{"compound": "4H-carborundum", "space_group": "P63mc", "system": "Si_C–v_C pair, 4H polytype, charge -1, spin 1/2, on the quasi-cubic site of C and the quasi-cubic site of C, about C1 symmetry, nucleus: Si with 4 Si at 2.17 to 2.22 Å, part of the defect, 3.35 Å from the atom with the most spin", "method": "r2SCAN on HSE06 geometries", "Voronoi atomic spin population ρ [electrons]": 0.004}